Computed values

## Fe1 Pb1 Sn1 [Ima2], antiferromagnetic order between adjacent (100) planes
rMS-RPBEl results
remark: doubtful: it includes the strain energy of another functional's geometry
E − EFM (reference started ferromagnetic): 263.7 meV per Fe atom

## Fe2 Ni1 P1 Zn1 [P4/mmm]
PBEsol+SOC results
remark: not the ground state
density of states within about 0.2 eV of the Fermi energy: 0.829 states/eV per atom
largest on-site spin moment: 1.953 Bohr magnetons
largest single-atom μ_orb (magnitude): 0.020 Bohr magnetons

## Ba1 Na1 Se3 Y1 [Cmcm]
MACE-MPA-0 (machine-learned potential) results
remark: without LO-TO splitting
highest-frequency Γ mode without LO–TO splitting: 253 1/cm

## Y3ScO6 [R-3], +0.75% biaxial strain in the (10-10) plane
r2SCAN meta-GGA results
me*: 0.58 m₀